{"compound": "sodium copper magnesium telluride (NaCuMgTe₂)", "space_group": "P3m1", "method": "HSEsol", "average volume per atom [Å³/atom]": 26.7}
{"compound": "rubidium titanium nitride (RbTi₃N₄)", "space_group": "P2₁/c", "method": "r²SCAN", "net magnetic moment μ [μB/atom]": 0.00}
{"compound": "ScSiSe", "space_group": "P4/nmm", "method": "a learned potential, on a structure that the potential relaxed and DFT didn't", "volume of the MLFF-optimized structure without DFT optimization [Å³/atom]": 18.29, "MLIP formation energy (MLIP-relaxed structure, no DFT relaxation) [eV atom⁻¹]": -1.131, "ΔE_MLIP vs. competing phases (MLIP-relaxed, not DFT-relaxed) [meV/atom]": 137}
{"compound": "Sc-Ni-Cu compound ScNi₃Cu₂", "space_group": "R3m", "system": "(10-17) slab, spin polarisation off", "method": "r²SCAN", "E_surf [J/m2]": 2.12}
{"compound": "Ba₃Ga₃PaGe₂O₁₄", "space_group": "P321", "method": "r²SCAN", "net magnetic moment μ [μB/atom]": 0.00}
{"compound": "magnesium mercury oxide (MgHgO₂)", "space_group": "R-3m", "method": "r²SCAN", "modulus of elasticity in shear [GPa]": 29, "Young's modulus (Y) [GPa]": 81}
{"compound": "LaTa3O9", "space_group": "Pnma", "method": "r²SCAN", "energy to create one oxygen vacancy on a crystal facet [eV]": 5.17}
{"compound": "Cs₂Ni(CN)₄", "space_group": "C2/m", "method": "r²SCAN", "formation energy per atom [eV atom⁻¹]": -0.21}
{"compound": "thallium rhenium technetium oxide (Tl₂ReTc₃O₁₆)", "space_group": "P-1", "method": "r2SCAN+rVV10", "formation energy per atom [eV atom⁻¹]": -1.41}
{"compound": "iron scandium aluminum oxide (FeSc₂AlO₆)", "space_group": "R3", "method": "HSE", "formation energy per atom [eV atom⁻¹]": -3.03}
{"compound": "Y3IrTe2", "space_group": "P-3m1", "method": "r²SCAN", "formation energy per atom [eV atom⁻¹]": -1.34}
{"compound": "lanthanum aluminum ruthenium oxide (La₂AlRuO₆)", "space_group": "P2₁/c", "system": "(21-1) slab", "method": "r²SCAN", "E_surf [J/m2]": 1.30}
{"compound": "NdMo₆Sb₂Te₆", "space_group": "R-3", "method": "r²SCAN", "formation energy per atom [eV atom⁻¹]": -0.36}
{"compound": "potassium yttrium telluride (KYTe₂)", "space_group": "R-3m", "system": "(10-17) slab", "method": "r2SCAN+rVV10", "E_surf [J/m2]": 0.46}
{"compound": "MgSi₂O₅(001) slab", "space_group": "Pbcn", "method": "r²SCAN", "E_surf [J/m2]": 0.98}
{"compound": "W-Os-Ir compound WOs₃Ir₃", "space_group": "P6₃/m", "system": "(12-31) slab", "method": "r²SCAN", "E_surf [J/m2]": 3.48}